Simulation summary

Within B3PW91, a neutral vacancy on the tin sublattice (VSn) (next to 5 S and 1 Se) in ordered SnPtS₂.₅Se₁.₅ (Pm, monoclinic) (24-atom simulation cell) is found to have a computed gap between the highest occupied and lowest unoccupied levels of 0.768 eV.

Bismuth replacing cadmium (BiCd) in CdAs₂ (I4₁22, tetragonal) (sublattice concentration 1/8) was studied in BLYP (remark: doubtful: the moment doesn't fit the electron count, so bands are partly filled on this k-mesh), where its computed gap between the highest occupied and lowest unoccupied levels equals 0.000 eV.

Within HSEsol, rhodium replacing tin (RhSn) in SrSnO₃ (Imma, orthorhombic) (12.5% Rh doping) is found to have a computed gap between the highest occupied and lowest unoccupied levels of 1.723 eV, a net magnetic moment of the simulation cell (spin only) of 1 μB and a maximum local spin moment of 0.643 μB.

Within DFT (PBEsol), a neutral S-on-Se antisite (site 2 of 4) in Pb8SSe7 (Pmmm) (32-atom cell) is found to have a computed gap between the highest occupied and lowest unoccupied levels of 0.154 eV and a computed maximum bandgap in the neighbourhood of the Fermi energy of 0.238 eV.

Selenium replacing indium (SeIn) in cubic InN (sublattice concentration 1/16) was studied in rev-vdW-DF2, where its computed gap between the highest occupied and lowest unoccupied levels equals 0.000 eV.

Lead replacing cadmium (PbCd) in chalcopyrite CdSiAs₂ (sublattice concentration 1/8) was studied in DFT (PBEsol), where its computed gap between the highest occupied and lowest unoccupied levels equals 0.000 eV.

Within AM05, rhodium replacing germanium (RhGe) in kesterite Cu₂ZnGeTe₄ (sublattice concentration 1/4) is found to have a computed gap between the highest occupied and lowest unoccupied levels of 0.000 eV.

Cadmium replacing indium (CdIn) (site 4 of 5) in ordered In₀.₈₇₅Ga₀.₁₂₅As (Cm, monoclinic) (7.14% Cd doping) was studied in N12, where its computed gap between the highest occupied and lowest unoccupied levels equals 0.000 eV.

Iron replacing magnesium (FeMg) in ilmenite MgTiO₃ (sublattice concentration 1/8) was studied in hybrid DFT (HSE06), where its computed gap between the highest occupied and lowest unoccupied levels equals 2.404 eV, its net magnetic moment of the simulation cell (spin only) equals 4 μB and its maximum local spin moment equals 3.648 μB.

Within r2SCAN+D3(BJ), neutral aluminum on the phosphorus site (AlP) (site 1 of 5) in In₄Al₂NP₅ (Pm, monoclinic) (24-atom simulation cell) is found to have a computed gap between the highest occupied and lowest unoccupied levels of 0.000 eV.

Within DFT (r2SCAN), germanium replacing phosphorus (GeP) in In₄NPAs₂ (Pmm2, orthorhombic) (sublattice concentration 1/4) is found to have a computed gap between the highest occupied and lowest unoccupied levels of 0.000 eV.

Al substituting for Ge in HfGeS (P4/nmm) (1 in 8) was studied in MS1, where its computed gap between the highest occupied and lowest unoccupied levels equals 0.000 eV.